Computed values

compound	system	theory	remark	log10 of the probability of reaction per gas-surface collision at 250 °C
Cl-terminated Si(100)-(2×1), one Cl per surface dimer atom	reaction Mo(PhEt)2 → Mo(PhEt)* + PhEt (Mo(PhEt)2 = bis(ethylbenzene)molybdenum), supercell area 1.18 nm², p_gas = 10 Pa	transition-state theory on r2SCAN+rVV10	this method missed its lab check on sticking probabilities; a lower path may exist; a structure isn't fully relaxed; from a constrained structure, not a true saddle; its electronic state is in doubt; with estimated vibrations	-19.4